DFT results

crystal; system; method; remark; result
InAs (F-43m) with C replacing 1.56% of the As atoms (2.8×10²⁰ cm⁻³); without spin-orbit coupling, r2SCAN+rVV10 cell size and shape kept as before doping, periodically spaced neutral dopants; TASK on r²SCAN geometries; not checked against measurements; "depth of the Fermi level below the VBM 0.115 eV; E_CBM − EF 0.733 eV"
InAs (F-43m) with Si replacing 3.7% of the As atoms (6.6×10²⁰ cm⁻³); without spin-orbit coupling, r2SCAN+rVV10 cell size and shape kept as before doping, periodically spaced neutral dopants; HSE06 on r²SCAN geometries; not checked against measurements; "distance of the Fermi level below the top of the valence band when as many holes are added to the undoped host's rigid bands 0.212 eV; Fermi-level DOS of the undoped crystal in the rigid-band approximation (RBA) at the same hole density p 4.8e+21 per eV per cm³"
GaAs (F-43m) with a substitutional zinc concentration of 1.4×10²¹ cm⁻³ (6.25% of the gallium sublattice); periodic dopants in the neutral charge state, lattice vectors of the r2SCAN-relaxed undoped host, spin-orbit effects omitted; LAK on r²SCAN geometries; not checked against measurements; "distance of the Fermi level below the top of the valence band when as many holes are added to the undoped host's rigid bands 0.342 eV; Fermi-level DOS of the undoped crystal in the rigid-band approximation (RBA) at the same hole density p 6.5e+21 per eV per cm³"
SiGe (F-43m) with In replacing 3.12% of the Ge atoms (7.3×10²⁰ cm⁻³); chemically ordered alloy, periodic neutral impurities, r2SCAN lattice of the undoped host, spin-orbit coupling neglected; LAK on r²SCAN geometries; not checked against measurements; "distance of the Fermi level below the top of the valence band when as many holes are added to the undoped host's rigid bands 0.289 eV; Fermi-level DOS of the undoped crystal in the rigid-band approximation (RBA) at the same hole density p 4.1e+21 per eV per cm³"
SiGe (F-43m) with Al on 1.56% of the Si sites (3.7×10²⁰ cm⁻³); ordered alloy, periodic array of neutral dopants, at the undoped r2SCAN lattice, no spin-orbit coupling; TASK on r²SCAN geometries; not checked against measurements; "distance of the Fermi level below the top of the valence band when as many holes are added to the undoped host's rigid bands 0.213 eV; Fermi-level DOS of the undoped crystal in the rigid-band approximation (RBA) at the same hole density p 2.7e+21 per eV per cm³"
2H-MoS2 (P63/mmc) with a substitutional Nb_Mo density of 3.7×10²⁰ cm⁻³ (2% of the Mo sublattice); layered bulk, periodic dopants (q = 0), undoped r2SCAN+rVV10 cell, w/o SOC; LAK on r²SCAN+rVV10 geometries; not checked against measurements; "depth of the Fermi level below the VBM 0.225 eV; E_CBM − EF 1.279 eV"
InAs (F-43m) with a substitutional germanium concentration of 1.1×10²¹ cm⁻³ (6.25% of the arsenic sublattice); without spin-orbit coupling, r2SCAN+rVV10 cell size and shape kept as before doping, periodically spaced neutral dopants; LAK on r²SCAN geometries; not checked against measurements; "depth of the Fermi level below the VBM 0.235 eV; E_CBM − EF 0.768 eV"
GaAs (F-43m) with Mg replacing 1.56% of the Ga atoms (3.4×10²⁰ cm⁻³); periodic dopants in the neutral charge state, lattice vectors of the r2SCAN-relaxed undoped host, spin-orbit effects omitted; LAK on r²SCAN geometries; not checked against measurements; "distance of the Fermi level below the top of the valence band when as many holes are added to the undoped host's rigid bands 0.141 eV; Fermi-level DOS of the undoped crystal in the rigid-band approximation (RBA) at the same hole density p 3.7e+21 per eV per cm³"